Calculated properties

[DFT-r2SCAN] IrAl intermetallic [Pm3̄m], I interstitial migration, at the highest saddle for diffusion in three dimensions, I next to 3 Al and 5 Ir, host Al displaced off the lattice sites (remark: the real crystal is probably full of vacancies, unlike this ideal one): shortest I-Al distance = 2.28 Å, shortest I-Ir distance = 2.36 Å, distance of I from the nearest ideal Al site (a vacated one) = 0.98 Å, length of I's hop = 1.76 Å